Simulation summary

Q: What does DFT-r2SCAN give for MgLaPt2Al2 [P-3m1]?
A: The formation energy per atom is -1.03 eV atom⁻¹.

Task: estimate the DFT-r2SCAN result for Ba₂ZnSbO₆ [Fm3̄m] (remark: doubtful).
Answer: electron-phonon coupling constant λ 0.370 and electronic mean free path ℓ at room temperature 2.037 nm

Q: What does DFT-PBEsol give for Pb₃ZnS₂Se₂ [R3m]?
A: The formation energy per atom is -0.49 eV atom⁻¹.

Task: estimate the DFT-r2SCAN result for Ca₃AgGa₂ [P4/mmm].
Answer: density ρ 4.144 g/cm3, mean distance to the closest neighbouring atom 3.160 Å, a 3.669 Å, c lattice constant 10.94 Å and average nearest-neighbor distance at the 14-coordinate Ga site 3.369 Å

Task: estimate the DFT-PBEsol result for Zn₂HgGe₃As₆ [C2].
Answer: V/N 23.3 Å³/atom

Task: estimate the DFT-PBEsol result for Ag₃AuTeSe [R3] (remark: without LO-TO splitting).
Answer: highest phonon wavenumber at q = 0 (without LO–TO splitting) 194 1/cm

Task: estimate the PET-OMat-S (machine-learned potential) result for Sr₂CaO₃ [P3̄m1] (+1% biaxial strain in the (0001) plane).
Answer: min. optical phonon freq. at Γ (imag. as negative) 91.92 1/cm, mean phonon thermal conductivity κph at a temperature of 300 K 5.223 W/(m·K), 300 K lattice thermal conductivity (LTC) transverse to the c axis 5.123 W/(m·K), lattice thermal conductivity in the c direction at room temperature 5.424 W/(m·K) and isotopically pure lattice thermal conductivity κ_pure at room temperature, averaged over x, y and z 5.237 W/(m·K)

Task: estimate the DFT-HSE06 result for CsCl-type RhIn [Pm-3m] (remark: without LO-TO splitting).
Answer: highest phonon wavenumber at q = 0 (without LO–TO splitting) 175 1/cm

Task: estimate the DFT-HSE06 result for Pd₂Cu₃In [P6̄2m].
Answer: density of states within about 0.2 eV of the Fermi energy 0.279 states/eV per atom

Q: What does PET-OMat-S (machine-learned potential) give for Pb2LaS3 [P-3m1]?
A: The elastic constant C44 is 9.24 GPa, the isotropic Poisson ratio (VRH) is 0.426, the speed of sound (longitudinal, polycrystalline) is 2.376 km s⁻¹, the transverse acoustic velocity vT in polycrystalline form is 0.851 km s⁻¹ and the Debye characteristic temperature from elastic data is 95.23 K.

Task: estimate the r²SCAN0 result for Rb₂HfIBr₅ [I4mm] (+1.5% shear strain between [110] and [001]).
Answer: theoretical energy band gap 4.73 eV

Q: What does WC give for ScAgGa [Imm2]?
A: The density of states within about 0.4 eV of the Fermi energy is 0.590 states/eV per atom.

Task: estimate the DFT-PBEsol result for Pb₃S₂Se [I4/mmm] (at 2 GPa).
Answer: min. optical phonon freq. at Γ (imag. as negative) 31.80 1/cm

Q: What does DFT-HSE06 give for Zr₄Al₅B₃ [P6̄m2]?
A: The theoretical energy band gap is 0.00 eV.

Q: What does PET-OMat-S (machine-learned potential) give for CdZn₂SeTe₂ [P2]?
A: The V/N is 26.5 Å³/atom.

Task: estimate the LDA (VWN) result for LiNbO2 [R3m].
Answer: theoretical energy band gap 1.64 eV

Q: What does PET-OMat-S (machine-learned potential) give for SrLi2GeS2Se2 [C2]?
A: The Hill shear modulus is 18.51 GPa, the Young's modulus (Voigt–Reuss–Hill average) is 47.42 GPa, the isotropic Poisson ratio (VRH) is 0.281, the speed of sound (longitudinal, polycrystalline) is 4.133 km s⁻¹, the transverse acoustic velocity vT in polycrystalline form is 2.282 km s⁻¹ and the Debye characteristic temperature from elastic data is 265.7 K.

Q: What does PET-OMat-S (machine-learned potential) give for Pb4STe3 [C2/m]?
A: The V/N is 33.2 Å³/atom.

Q: What does DFT-PBEsol give for Rh₅Mg [Cmmm] (remark: without LO-TO splitting)?
A: The highest phonon wavenumber at q = 0 (without LO–TO splitting) is 318 1/cm.

Task: estimate the optB88-vdW result for FrZnI₃ [P6₃/mmc].
Answer: V/N 40.0 Å³/atom

Q: What does r²SCAN+rVV10 give for Ba₆HfO₈ [Fm3̄m]?
A: The formation energy per atom is -3.06 eV atom⁻¹.

Task: estimate the Stillinger-Weber (force field) result for Cd4Hg2S4TeSe [P1].
Answer: V/N 26.7 Å³/atom

Task: estimate the DFT-HSE06 result for HfIr₂In [P4/mmm].
Answer: density of states within about 0.2 eV of the Fermi energy 0.234 states/eV per atom and Fermi-surface average of vF 8.024 10⁵ m/s

Q: What does vdW-DF-cx give for CdSb₂ [I4₁22]?
A: The density of states within about 0.2 eV of the Fermi energy is 0.098 states/eV per atom.

Task: estimate the PET-OMat-S (machine-learned potential) result for Au₂In [Cmc2₁] (remark: doubtful: it relaxed to a cell whose proportions differ from the given one's by over 8%).
Answer: Hill shear modulus 14.69 GPa, Young's modulus (Voigt–Reuss–Hill average) 41.65 GPa, isotropic Poisson ratio (VRH) 0.417, speed of sound (longitudinal, polycrystalline) 2.768 km s⁻¹, transverse acoustic velocity vT in polycrystalline form 1.043 km s⁻¹ and Debye characteristic temperature from elastic data 128.0 K

Task: estimate the DFT-PBEsol result for CsRb₃Au₂Bi₂ [Pm].
Answer: electron band mass 0.22 m0

Q: What does DFT-r2SCAN give for Ca₂Mg₂AsSe₂Cl [Imm2]?
A: The electron band mass is 0.25 m0.

Task: estimate the DFT-r2SCAN result for CaZnAl₂ [R3̄m].
Answer: V/N 22.0 Å³/atom

Q: What does DFT-HSE06 give for YInAl2N4 [I-4] (+4.5% biaxial strain in the (001) plane)?
A: The theoretical minimum direct band gap is 2.966 eV, the ΔE vs. the undeformed cell is 15.92 meV atom⁻¹ and the average in-plane normal stress (+ tensile, − compressive) is 3.727 GPa.

Task: estimate the rVV10 result for In₃GaSe₄ [R3m] (+1.5% biaxial strain in the (0001) plane).
Answer: min. optical phonon freq. at Γ (imag. as negative) 19.34 1/cm

Q: What does DFT-PBEsol give for RuPt3Cu2Al6 [I4mm]?
A: The formation energy per atom is -0.69 eV atom⁻¹.

Q: What does DFT-r2SCAN give for Ba₂GaNbO₆ [Fm3̄m] (+3% biaxial strain in the (111) plane, other dimensions held)?
A: The ΔE vs. the undeformed cell is 28.32 meV atom⁻¹ and the average in-plane normal stress (+ tensile, − compressive) is 10.73 GPa.